Computed values

| Compound | Symmetry | Case | Method | Remark | Result |
|---|---|---|---|---|---|
| ZrTi3Mn2 | No. 123 | - | DFT-r2SCAN | - | unit-cell parameter a 3.009 angstrom; unit cell dimension c 10.24 angstrom; ρ_calc 6.175 g/cc; mean nearest-neighbour distance 2.607 angstrom; average distance d_avg from Zr to the 12 nearest atoms 3.080 angstrom |
| In2PAs | Cm | (010) surface, 6.3 Å film | DFT-HSE06 | - | mean nearest-neighbour distance 2.562 angstrom; geometric slab thickness excluding atomic radii 4.801 angstrom; shortest nearest-neighbor distance 2.514 angstrom |
| BaSrTiS4 | No. 11 | - | DFT-HSE06 | - | calculated largest gap near EF 3.141 eV; calculated gap between the highest occupied and lowest unoccupied levels 3.141 eV |
| Ge3Si6C | No. 44 | - | DFT-PBEsol | - | average DOS within approximately ±0.4 eV of the Fermi level 0.097 states/eV per atom |
| V3CoGaSe8 | No. 160 | neutral vacant selenium site (Va(Se)) (next to 1 Ga and 3 V), 26 atoms per supercell, pure elements as reference | DFT-PBEsol | - | energy of formation 2.34 eV |
| Cu3SbTe4 | I-42m | (100) surface, 9.0 Å film | HISS | - | calculated Eg 0.00 eV |
| Ga2AlB5N8 | No. 160 | arsenic substitutional on nitrogen (AsN) (site 7 of 8), x_As = 12.5% | DFT-r2SCAN | - | calculated gap between the highest occupied and lowest unoccupied levels 0.000 eV |
| AlB2N3 | No. 193 | ultrathin sheet, 3 layers thick | r2SCAN+rVV10 | - | E_vac − E_CBM 1.73 eV |
| Ti3Cu2Ga | No. 123 | (1 1 0) facet, d_slab = 7.9 Å | optB86b-vdW | - | calculated Eg 0.00 eV |
| rock salt hafnium monocarbide | No. 225 | - | TM | - | average DOS within approximately ±0.4 eV of the Fermi level 0.138 states/eV per atom |
| Sc3CuO | No. 63 | (1 1 0) facet, d_slab = 9.4 Å | DFT-PBEsol | - | average DOS within approximately ±0.2 eV of the Fermi level 0.938 states/eV per atom |
| SnTe2 | Pa-3 | (110) surface, 7.9 Å film | DFT-r2SCAN | doubtful: the cells may differ in a second way, such as a distortion that only some of them made, so their differences needn't come from the stated change | ionization potential (IP) 4.49 eV |
| LaIr2Ge2 | No. 129 | - | EV93 | - | average DOS within approximately ±0.4 eV of the Fermi level 0.523 states/eV per atom |
| TaWMo2Se8 | No. 8 | neutral vacant selenium site (VSe) (site 8 of 8), 24 atoms per supercell, pure elements as reference | optB88-vdW | doubtful: it includes the strain energy of another functional's geometry | energy of formation 2.53 eV |
| InAlB2N4 | Pm | neutral Al-on-In antisite, 32-atom cell, from the pure elements | LAK | doubtful: it includes the strain energy of another functional's geometry | energy of formation -4.17 eV |
| AgCuAl2Te4 | No. 121 | - | DFT-HSE06 | - | E_form -0.48 eV atom⁻¹ |
| Ba2Cd | No. 139 | (1 1 0) facet, d_slab = 17.8 Å | DFT-r2SCAN | - | calculated Eg 0.00 eV |
| MnPt3Sb8 | No. 148 | neutral vacant antimony site (VSb) (next to 3 Pt and 1 Sb), 24 atoms per supercell | N12 | not the ground state | average DOS within approximately ±0.4 eV of the Fermi level 0.539 states/eV per atom; spin polarisation in the vicinity of the Fermi level -27.79 %; total magnetic moment per cell 5.29 μB; largest local spin magnetic moment μ_spin 2.581 μB |
| Nb3W3Mo2 | No. 71 | - | DFT-PBEsol | - | average DOS within approximately ±0.4 eV of the Fermi level 0.508 states/eV per atom |
| Sr2Au6Ge3 | No. 157 | neutral vacant gold site (VAu) (10-fold site), 33 atoms per supercell | DFT-PBEsol | - | average DOS within approximately ±0.4 eV of the Fermi level 0.400 states/eV per atom |
| In6P2As3Sb | No. 10 | (1 1 0) facet, d_slab = 6.9 Å | PET-MAD-S 1.6 (machine-learned potential) | - | surface formation energy 0.37 J m-2 |
| CaZnPtGe2 | No. 119 | (1 0 0) facet, d_slab = 4.2 Å | r2SCAN+SOC | doubtful | average DOS within approximately ±0.2 eV of the Fermi level 0.355 states/eV per atom |
| HfTiSi4 | No. 51 | (1 0 0) facet, d_slab = 9.0 Å | r2SCAN+SOC | doubtful: it includes the strain energy of another functional's geometry | surface formation energy 1.61 J m-2 |
| Al4PAs2Sb | No. 82 | - | PET-OMat-S (machine-learned potential) | - | ΘD (elastic) 371.1 K |